* Rb4CrTe3 (space group Cmcm, No. 63): r2SCAN V/N 52.2 Å^3/atom
* NaAu3Tl2As2 (space group R3m, No. 160), spin-paired calculation: r2SCAN+rVV10 V/N 24.0 Å^3/atom
* cubic fluoroperovskite RbBeF3: HSE06 calculated band gap 9.56 eV
* LiLu4RhSi4 (space group P21/m, No. 11): PBE formation energy from the elements -0.78 eV/atom
* Co3Rh (space group Pm-3m, No. 221): r2SCAN formation energy from the elements 0.00 eV/atom
* K2LiAlN2 (space group Ibam): r2SCAN volumetric mass density 2.68 g/cc, formation energy with respect to competing phases 162 meV atom⁻¹, cohesive energy 3.30 eV/atom
* LaCo3Ni2 (space group P6/mmm): r2SCAN (remark: the magnetic order is undecided) largest atomic magnetic moment 1.80 μ_B, μ_0M_s 0.69 T, Fermi-level spin polarization magnitude 65 %, energetic preference for ferromagnetism over the lowest-lying alternative ordering 1 meV per magnetic atom
* CaMn2P2 (space group I4/mmm, No. 139): r2SCAN calculated band gap 0.19 eV